Simulation summary

A surface Al atom (bonded to 2 F and O, and to 2 F of the adsorbate; 0.9 Å below the adsorbate-free surface's top heavy atom) beside reacted NF3 (split into NO (with O from the slab, with no bond to the surface) and 3 × F (on Al)) on a-Al₂O₃ with F coverage of 7.2 nm⁻² (coverage 0.90 × 10¹⁴ cm⁻²) was studied in r2SCAN+rVV10 (remark: one small patch, and a learned potential made the glass; the surface is metastable, as it has a lower form; other products may be lower), where its minimum bond distance r_min(Al–F) equals 1.74 angstrom, its maximum Al–F bond length equals 1.78 angstrom, its d_Al-O equals 1.82 angstrom, its minimum Al–F bond distance to the adsorbed species equals 1.74 angstrom and its longest surface–adsorbate Al–F bond equals 1.85 angstrom.